DFT results

Calculations on atomic O adsorbed on Al-terminated γ-TiAl(110) precovered with 13.9 N per nm² (cell cross-section 1.37 nm^2) with rev-vdW-DF2 (remark: the surface itself rearranges; the layer rearranges into a lower form than its reference; an adsorbed state may be short-lived; the layer has a lower arrangement that the search missed; may include a further rebuilding of the surface) yield a ΔΦ (after minus before adsorption) of 0.19 eV and a top harmonic vibrational frequency of the adsorbed species of 658 1/cm.